DFT results

barium nickel fluoride (Cmc2₁, No. 36) by DFT-PBEsol => enthalpy of formation -2.8 eV per atom
Rh3Co7 (P3m1) by DFT-r2SCAN => enthalpy of formation 0.0 eV per atom